formula & space group & system & method & result \\
\hline
Cu$_{2}$ZrYGe$_{2}$ & P-6m2 & - & DFT (r2SCAN) & formation energy per atom -0.68 eV atom⁻¹ \\
CaSrO$_{2}$ & P4/mmm & - & DFT (r2SCAN) & D$_{calc}$ 4.223 g/cm^3; mean nearest-neighbor separation 2.502 Å; lattice parameter along the a axis 3.542 Å; cell length c 5.005 Å; minimum distance from Ca to any other atom 2.502 Å \\
Na2SrPbBr6 & R3 & - & hybrid DFT (HSE06) & lowest optical phonon frequency at Γ (imaginary shown as negative) 45.42 cm^-1 \\
Mn$_{3}$CrHf$_{2}$ & R-3m & -0.75% uniaxial strain along [1-100] & DFT-PBEsol & lowest optical phonon frequency at Γ (imaginary shown as negative) 144.1 cm^-1 \\